First-principles data

Formula  Symmetry  System  Method  Remark  Result
In₂ZrF₆  C2/m  -1% uniaxial strain parallel to [100]  r2SCAN  doubtful: the cell may not be fully relaxed  lattice constant c 7.162 Å; density 4.159 g/cm³; mean transverse strain 0.368 %
NbCdI₄  C2/m  -  r²SCAN+D3(BJ)  without LO-TO splitting  highest zone-center phonon frequency 207 cm⁻¹